Relaxed structures from a DFT study of Mg on Al's site at the As core of the 90° Shockley partial in AlAs (F-43m)

They can include metastable forms and reference structures, such as a clean host or a free molecule. Learned potentials proposed many of the starting structures, and made any amorphous part.

The defect in the dipole's cell (Al287As288Mg, charge +1), relaxed in r2SCAN:
576
Lattice="19.6482 -19.728 0.0167 22.0094 19.728 -0.0284 0 0 16.0645" pbc="T T T"
Al 22.733 -16.021 0.017
As 22.634 -13.562 0.009
Al 18.011 -12.736 0.008
As 10.991 -10.261 0.017
As 27.23 -6.998 0.003
Al 22.657 -6.162 -0.001
Al 29.541 -6.204 0.023
Al 8.616 -6.129 0.015
As 36.272 -3.792 -0.003
As 8.533 -3.662 0.017
As 29.612 -3.75 0.024
Al 3.818 -2.866 0.013
Al 1.111 0.417 0.018
As 35.486 2.842 0.007
As 21.196 2.874 -0.008
Al 23.537 3.71 -0.006
Al 16.681 3.753 -0.005
As 30.654 6.135 0.022
As 16.744 6.191 0.004
As 23.64 6.169 -0.002
Al 19.05 7 -0.001
Al 25.977 6.981 0.006
Al 32.994 6.977 -0.001
As 12.157 9.436 -0.008
As 19.066 9.45 0.006
As 26.005 9.449 0
Al 14.459 10.236 0.032
Al 21.37 10.281 -0.003
Al 28.332 10.279 0.01
As 21.327 12.74 -0.007
As 28.305 12.749 -0.006
Al 16.719 13.492 -0.002
Al 23.634 13.564 -0.011
As 23.519 16.024 -0.022
Al 18.879 16.833 -0.022
As 3.456 -0.418 0.081
Al 7.992 0.434 0.063
Al 30.677 3.651 0.109
As 14.426 12.678 0.083
Al 31.931 -2.979 0.226
Al 14.069 0.639 0.159
As 32.461 -0.594 0.712
Al 11.524 0.647 1.526
As 34.768 -0.617 1.721
As 12.25 -3.601 1.868
As 28.811 -0.546 1.943
Al 24.369 0.421 1.933
As 10.965 2.983 1.936
As 16.983 -16.845 2.011
Al 19.293 -16.018 2.019
As 19.176 -13.561 2.015
As 26.065 -13.52 1.994
Al 14.499 -12.741 2.016
Al 21.484 -12.74 2.016
As 14.489 -10.263 2.011
As 21.448 -10.282 2.01
As 28.337 -10.266 1.998
Al 23.752 -9.453 2.011
Al 30.651 -9.506 2.011
Al 9.828 -9.41 2.032
Al 16.821 -9.447 2.014
As 30.641 -7.079 2.02
As 16.86 -6.976 2.015
As 23.777 -7.001 2.007
As 9.838 -6.913 2.021
Al 19.198 -6.165 2.01
Al 26.085 -6.197 2.006
Al 12.187 -6.092 1.955
As 5.04 -3.67 2.027
As 19.327 -3.701 2.011
As 26.165 -3.749 1.998
Al 35.13 -3.037 2.019
Al 14.676 -2.853 1.975
Al 21.669 -2.864 2
Al 28.463 -2.944 2.01
As 15.185 -0.424 2.043
As 22.008 -0.413 1.98
Al 17.505 0.424 1.999
Al 39.324 0.429 1.972
As 4.233 2.869 2.002
As 17.756 2.874 2.001
As 24.703 2.871 1.99
Al 34.21 3.647 2.012
Al 20.075 3.708 2.001
Al 27.087 3.663 2.002
Al 6.484 3.766 1.972
Al 13.238 3.829 1.999
As 27.15 6.139 2.008
As 34.183 6.134 1.997
As 13.296 6.25 2.006
As 20.178 6.164 2.006
Al 8.706 7.03 1.959
Al 15.61 7.001 2.014
Al 22.494 6.998 2.006
Al 29.496 6.958 2.044
As 15.616 9.437 2.031
As 29.515 9.448 2.018
As 22.525 9.46 2.006
Al 17.913 10.26 2.014
Al 24.845 10.285 2.006
As 17.87 12.711 2.016
As 24.816 12.752 2
Al 20.159 13.551 2.001
Al 27.135 13.591 2.004
As 20.041 16.009 1.986
Al 22.328 16.85 1.984
As 22.004 19.305 1.992
Al 32.925 -6.271 2.131
Al 7.362 -2.797 2.057
Al 4.662 0.427 2.058
As 31.852 2.891 2.121
As 7.061 -0.342 2.181
As 32.863 -3.839 2.29
Mg 31.087 0.472 2.594
As 11.818 -0.42 3.733
Al 11.178 -2.807 3.933
As 38.108 -0.421 3.918
Al 27.703 0.375 3.876
Al 35.711 0.415 3.859
As 20.451 -16.855 4.025
Al 22.747 -16.024 4.031
As 15.684 -13.567 4.02
As 22.632 -13.57 4.024
Al 18.007 -12.745 4.022
Al 24.924 -12.738 4.018
As 10.994 -10.27 4.034
As 17.982 -10.28 4.019
As 24.883 -10.291 4.017
Al 20.301 -9.46 4.018
Al 27.183 -9.489 4.011
Al 13.319 -9.412 4.013
As 27.179 -7.057 4.017
As 20.34 -6.998 4.015
As 13.34 -6.919 3.993
Al 29.494 -6.331 4.028
Al 22.656 -6.166 4.014
Al 15.697 -6.135 4.019
Al 8.681 -6.027 4.034
As 29.463 -3.921 4.013
As 36.281 -3.769 4.043
As 15.796 -3.659 4.022
As 22.775 -3.707 4.009
As 8.708 -3.504 4.039
Al 3.8 -2.873 4.026
Al 18.183 -2.866 4.014
Al 25.096 -2.881 4.003
As 3.481 -0.417 4.032
As 18.537 -0.416 4.044
As 25.378 -0.428 3.982
Al 1.143 0.421 4.005
Al 14.087 0.432 4.043
Al 20.899 0.422 4.008
As 28.25 2.812 4.02
As 14.331 2.885 3.975
As 21.202 2.873 4.006
As 35.457 2.865 3.996
As 7.56 3.013 4.005
Al 16.636 3.706 4.006
Al 23.546 3.704 3.998
Al 37.794 3.695 3.985
Al 9.839 3.821 3.975
As 16.726 6.157 4.018
As 23.651 6.17 4.008
As 9.855 6.252 3.962
Al 12.152 7.038 4.009
Al 19.035 6.981 4.013
Al 25.987 6.991 4.01
Al 32.997 6.964 4.012
As 19.058 9.433 4.017
As 12.151 9.465 4.017
As 26.025 9.467 4.011
Al 14.467 10.219 4.044
Al 21.362 10.272 4.013
Al 28.355 10.313 4.019
As 21.321 12.731 4.008
As 28.36 12.804 4.007
Al 16.721 13.506 4.031
Al 23.627 13.558 4.004
As 23.507 16.018 3.993
Al 18.877 16.856 3.983
Al 30.673 3.643 4.109
As 30.651 6.128 4.085
As 14.448 12.649 4.086
Al 31.665 -3.029 4.324
Al 8.04 0.618 4.283
As 31.118 -0.67 4.974
Al 10.366 0.643 5.379
As 28.799 -0.639 5.821
As 34.785 -0.481 5.914
Al 39.303 0.418 5.929
As 10.976 2.96 5.939
As 16.966 -16.855 6.022
Al 19.282 -16.029 6.03
As 19.169 -13.569 6.033
As 26.064 -13.519 6.042
Al 14.514 -12.733 6.028
Al 21.478 -12.747 6.032
As 14.493 -10.259 6.018
As 21.442 -10.289 6.029
As 28.338 -10.268 6.02
Al 23.746 -9.461 6.023
Al 30.647 -9.493 6.046
Al 9.828 -9.414 6.042
Al 16.825 -9.448 6.024
As 16.865 -6.981 6.016
As 23.766 -7.01 6.025
As 9.839 -6.917 6.038
Al 19.201 -6.168 6.021
Al 26.075 -6.219 6.026
Al 12.186 -6.088 6.02
As 26.131 -3.775 6.027
As 5.014 -3.702 6.026
As 19.33 -3.706 6.014
As 12.246 -3.593 6.021
Al 28.439 -3.054 6.017
Al 21.67 -2.869 6.017
Al 35.12 -2.943 6.033
Al 7.324 -2.822 6.033
As 22.002 -0.419 6.017
Al 24.333 0.436 6
As 4.225 2.875 6.032
As 17.74 2.867 6.017
As 24.685 2.882 6.012
Al 20.068 3.699 6.013
Al 27.057 3.684 5.999
Al 34.279 3.688 6.043
Al 6.485 3.766 6.037
Al 13.25 3.767 5.966
As 13.292 6.203 6.001
As 20.174 6.158 6.02
As 27.137 6.155 6.024
As 34.199 6.157 6.02
Al 8.709 7.023 5.985
Al 15.6 6.988 6.025
Al 22.493 6.988 6.015
As 22.522 9.45 6.019
As 29.508 9.467 6.037
Al 17.914 10.245 6.026
Al 24.842 10.273 6.018
As 17.88 12.692 6.026
As 24.805 12.737 6.011
Al 20.162 13.556 6.013
Al 27.123 13.568 6.01
As 20.042 16.017 5.993
Al 22.331 16.856 5.998
As 22.016 19.315 5.974
As 30.642 -7.063 6.055
Al 32.95 -6.31 6.116
Al 14.655 -2.836 6.054
As 6.8 -0.412 6.14
As 15.003 -0.378 6.147
Al 4.507 0.418 6.084
Al 17.398 0.424 6.056
Al 29.476 6.986 6.063
As 15.612 9.427 6.05
As 32.917 -3.883 6.207
As 31.951 2.83 6.168
Al 32.57 0.439 6.539
As 10.35 -0.392 7.698
Al 10.858 -2.818 7.946
Al 27.911 0.406 7.927
Al 35.958 0.387 7.873
Al 9.871 3.798 7.945
As 20.441 -16.855 8.041
Al 22.734 -16.021 8.048
As 15.682 -13.565 8.04
As 22.635 -13.561 8.041
Al 18.006 -12.741 8.042
Al 24.918 -12.694 8.035
As 17.977 -10.274 8.037
As 24.898 -10.248 8.033
Al 20.299 -9.455 8.037
Al 13.323 -9.445 8.03
Al 27.207 -9.446 8.027
As 13.364 -6.966 8.008
As 20.336 -6.991 8.034
As 27.23 -6.996 8.035
Al 15.714 -6.166 8.029
Al 22.656 -6.163 8.034
Al 8.616 -6.129 8.048
As 36.28 -3.795 8.023
As 8.532 -3.661 8.05
As 15.844 -3.702 8.023
As 22.779 -3.699 8.031
Al 3.817 -2.866 8.044
Al 18.208 -2.881 8.028
Al 25.103 -2.866 8.027
As 18.562 -0.434 8.02
As 25.522 -0.419 7.961
As 38.272 -0.435 7.971
Al 1.111 0.417 8.044
Al 20.89 0.424 8.013
As 28.241 2.848 8.005
As 35.48 2.825 8.036
As 7.634 2.89 8.02
As 21.197 2.874 8.023
As 14.356 3.031 8.016
Al 23.537 3.711 8.02
Al 37.802 3.699 8.015
Al 16.681 3.753 8.026
As 9.856 6.229 7.987
As 16.744 6.191 8.034
As 23.638 6.17 8.029
Al 12.16 7.003 8.011
Al 19.05 7 8.029
Al 25.974 6.98 8.032
Al 32.989 6.959 8.031
As 12.158 9.433 8.024
As 19.066 9.45 8.036
As 26.004 9.448 8.031
Al 21.37 10.28 8.027
Al 28.33 10.279 8.044
As 21.326 12.74 8.022
As 28.304 12.75 8.027
Al 16.724 13.487 8.029
Al 23.634 13.564 8.02
As 23.519 16.024 8.007
Al 18.887 16.829 8.007
As 10.988 -10.275 8.053
Al 29.543 -6.209 8.056
As 29.609 -3.746 8.053
As 3.455 -0.418 8.111
Al 7.988 0.433 8.094
Al 30.64 3.625 8.119
As 30.649 6.112 8.067
Al 14.464 10.221 8.064
As 14.437 12.658 8.114
Al 14.068 0.637 8.191
Al 31.93 -3.014 8.26
As 32.501 -0.614 8.816
Al 11.52 0.647 9.557
As 34.804 -0.621 9.792
As 12.249 -3.605 9.9
As 16.987 -16.847 10.043
As 19.178 -13.559 10.047
As 26.066 -13.519 10.026
Al 14.478 -12.774 10.05
Al 21.486 -12.737 10.048
As 14.476 -10.289 10.044
As 21.452 -10.277 10.043
As 28.338 -10.266 10.03
Al 16.811 -9.46 10.047
Al 30.653 -9.512 10.043
Al 23.757 -9.445 10.043
As 16.855 -6.986 10.048
As 23.788 -6.99 10.04
Al 19.193 -6.17 10.043
Al 26.099 -6.18 10.039
Al 12.186 -6.097 9.987
As 19.324 -3.704 10.046
As 26.193 -3.721 10.033
Al 14.675 -2.856 10.007
Al 21.666 -2.865 10.036
As 28.842 -0.476 9.981
As 22.002 -0.413 10.017
Al 17.503 0.424 10.031
Al 24.359 0.427 9.972
Al 39.336 0.429 9.996
As 4.233 2.869 10.034
As 17.756 2.874 10.033
As 24.692 2.876 10.024
As 10.962 2.983 9.967
Al 34.199 3.574 10.047
Al 20.075 3.709 10.032
Al 27.068 3.674 10.035
Al 6.485 3.766 10.004
Al 13.237 3.826 10.03
As 27.142 6.145 10.04
As 34.149 6.075 10.031
As 13.297 6.247 10.038
As 20.177 6.164 10.038
Al 8.706 7.029 9.991
Al 15.612 6.996 10.047
Al 22.493 6.999 10.037
As 22.524 9.46 10.038
Al 17.915 10.257 10.046
Al 24.844 10.284 10.038
As 17.873 12.708 10.047
As 24.815 12.752 10.032
Al 20.163 13.548 10.033
Al 27.133 13.593 10.036
As 20.046 16.006 10.017
Al 22.332 16.848 10.015
As 22.012 19.304 10.019
Al 19.297 -16.017 10.05
Al 9.826 -9.416 10.064
As 30.645 -7.084 10.05
As 9.836 -6.918 10.054
As 5.038 -3.669 10.059
Al 35.156 -3.054 10.055
Al 28.505 -2.934 10.051
Al 7.36 -2.796 10.09
As 15.185 -0.428 10.073
Al 4.661 0.428 10.088
Al 29.489 6.953 10.08
As 15.619 9.431 10.066
As 29.512 9.443 10.052
Al 32.938 -6.303 10.159
As 7.059 -0.342 10.214
As 31.763 2.78 10.181
As 32.893 -3.871 10.301
Al 31.076 0.408 10.524
As 11.816 -0.42 11.763
As 38.143 -0.424 11.948
Al 27.705 0.408 11.945
Al 35.766 0.417 11.911
As 24.886 -10.287 12.049
Al 27.186 -9.485 12.042
Al 13.316 -9.421 12.045
As 20.343 -6.996 12.047
As 27.185 -7.05 12.048
As 13.338 -6.926 12.025
Al 22.66 -6.163 12.046
As 29.489 -3.919 12.044
As 22.784 -3.703 12.04
Al 18.18 -2.867 12.046
Al 25.106 -2.878 12.04
Al 11.176 -2.807 11.963
As 25.392 -0.422 12.009
Al 1.147 0.422 12.035
Al 20.891 0.424 12.041
As 14.33 2.883 12.006
As 21.199 2.875 12.04
As 35.462 2.858 12.034
As 7.559 3.013 12.038
Al 16.635 3.706 12.039
Al 23.541 3.709 12.036
Al 37.801 3.696 12.015
Al 9.838 3.821 12.008
As 23.647 6.173 12.041
As 9.855 6.252 11.994
Al 32.992 6.949 12.048
Al 12.153 7.036 12.041
Al 19.035 6.98 12.046
Al 25.983 6.992 12.047
As 12.152 9.463 12.05
As 26.023 9.468 12.044
Al 21.362 10.271 12.047
Al 28.352 10.315 12.049
As 21.321 12.73 12.042
As 28.358 12.805 12.038
Al 23.627 13.558 12.037
As 23.507 16.017 12.026
Al 18.887 16.849 12.018
As 20.454 -16.854 12.056
Al 22.749 -16.023 12.063
As 15.682 -13.569 12.053
As 22.634 -13.568 12.055
Al 18.007 -12.744 12.053
Al 24.926 -12.735 12.05
As 10.99 -10.283 12.064
As 17.982 -10.28 12.051
Al 20.303 -9.459 12.05
Al 29.502 -6.334 12.058
Al 15.694 -6.139 12.05
Al 8.68 -6.027 12.065
As 36.292 -3.776 12.084
As 15.794 -3.662 12.054
As 8.707 -3.504 12.07
Al 3.8 -2.872 12.059
As 3.483 -0.417 12.064
As 18.532 -0.417 12.076
Al 14.086 0.429 12.072
As 28.217 2.834 12.066
As 30.648 6.106 12.11
As 16.726 6.156 12.053
As 19.058 9.433 12.051
Al 14.47 10.214 12.079
As 14.454 12.643 12.124
Al 16.728 13.5 12.066
Al 30.634 3.618 12.187
Al 31.703 -3.044 12.306
Al 8.042 0.618 12.315
As 31.185 -0.627 12.839
Al 10.366 0.642 13.41
As 28.874 -0.62 13.829
As 34.832 -0.478 13.937
As 14.494 -10.258 14.05
As 16.866 -6.98 14.047
As 19.33 -3.705 14.044
Al 28.472 -3.041 14.049
Al 21.671 -2.868 14.047
As 22.002 -0.417 14.043
Al 24.332 0.438 14.029
Al 39.318 0.42 13.968
As 24.68 2.884 14.049
As 10.976 2.96 13.971
Al 20.067 3.7 14.048
Al 13.249 3.767 13.997
As 13.292 6.203 14.034
Al 8.71 7.024 14.016
As 24.805 12.737 14.045
Al 20.163 13.555 14.048
Al 27.123 13.568 14.043
As 20.043 16.016 14.032
Al 22.332 16.855 14.033
As 22.026 19.315 14.008
As 16.969 -16.853 14.053
Al 19.285 -16.027 14.062
As 19.171 -13.567 14.063
As 26.065 -13.518 14.074
Al 14.515 -12.732 14.062
Al 21.481 -12.745 14.063
As 21.446 -10.285 14.06
As 28.339 -10.267 14.052
Al 23.75 -9.456 14.055
Al 30.648 -9.492 14.077
Al 9.828 -9.413 14.071
Al 16.826 -9.447 14.056
As 30.643 -7.062 14.086
As 23.774 -7.003 14.056
As 9.839 -6.916 14.068
Al 32.946 -6.294 14.142
Al 19.202 -6.167 14.052
Al 26.085 -6.209 14.059
Al 12.186 -6.088 14.051
As 26.156 -3.761 14.056
As 5.015 -3.701 14.059
As 12.245 -3.593 14.051
Al 35.123 -2.941 14.068
Al 7.325 -2.821 14.066
Al 14.654 -2.835 14.086
Al 4.508 0.418 14.118
Al 17.396 0.424 14.089
As 4.225 2.874 14.065
As 17.739 2.867 14.05
Al 27.049 3.688 14.064
Al 34.279 3.688 14.08
Al 6.485 3.766 14.07
As 20.173 6.158 14.054
As 27.136 6.158 14.06
As 34.2 6.158 14.054
Al 15.599 6.989 14.06
Al 22.492 6.989 14.051
Al 29.477 6.988 14.09
As 15.611 9.429 14.088
As 22.522 9.451 14.053
As 29.508 9.468 14.062
Al 17.914 10.244 14.06
Al 24.841 10.273 14.052
As 17.88 12.691 14.063
As 32.908 -3.864 14.231
As 6.803 -0.411 14.173
As 15.001 -0.378 14.179
As 31.953 2.824 14.198
Al 32.614 0.431 14.523
As 10.354 -0.391 15.729
Al 35.966 0.401 15.914
As 13.367 -6.959 16.039
Al 10.859 -2.817 15.978
As 25.527 -0.42 15.973
As 38.278 -0.431 16.003
Al 20.892 0.424 16.044
Al 27.93 0.392 15.99
As 28.27 2.842 16.043
As 14.355 3.033 16.049
Al 37.804 3.706 16.045
Al 9.874 3.799 15.977
As 9.856 6.23 16.019
Al 12.16 7.006 16.044
As 20.44 -16.855 16.075
As 15.689 -13.556 16.072
Al 24.918 -12.695 16.067
As 17.981 -10.27 16.069
As 24.897 -10.249 16.065
Al 20.302 -9.453 16.068
Al 13.327 -9.436 16.061
Al 27.206 -9.446 16.059
As 20.338 -6.989 16.065
Al 15.716 -6.161 16.06
As 15.845 -3.697 16.055
As 22.781 -3.699 16.057
Al 18.209 -2.879 16.058
Al 25.107 -2.865 16.056
As 18.563 -0.433 16.05
As 7.637 2.891 16.053
